Calculated properties

V2O5 (space group C2/m), temperature: 300 by Boltzmann equation in PET-MAD, on a structure that the potential relaxed and DFT didn't -> directionally averaged lattice contribution to the thermal conductivity at 300 K (MLFF + BTE) 4.72 W/(m K), lattice thermal conductivity along the most conductive direction at 300 K from the Boltzmann transport equation with a machine-learned potential 8.05 W/(m K), smallest eigenvalue of κ_lat (ML potential, phonon BTE, T = 300 K) 1.84 W/(m K), MLIP-based Boltzmann-transport lattice thermal conductivity anisotropy (highest/lowest direction) at 300 K 4.37, MLIP-BTE average κ_lat at 300 K with no isotope scattering 4.73 W/(m K), mode-averaged relative phonon linewidth ⟨Γ/ω⟩ (MLFF + BTE, 300 K) 3.63 % [observed: V2O5 (Pmmn): thermal conductivity = 4.4 W/(m K) (298 K)]
calcium gallium carbide CaGaC3 (space group R-3m, rhombohedral) by r2SCAN -> bulk modulus B0 115 GPa
intermetallic Cs8CdIn10 (space group P4/nnc, tetragonal) by r2SCAN -> magnetic moment 0.0 μ_B/atom
tin niobium sulfide SnNbS2 (space group P63/mmc, hexagonal) by r²SCAN+rVV10 -> magnetic moment 0.0 μ_B/atom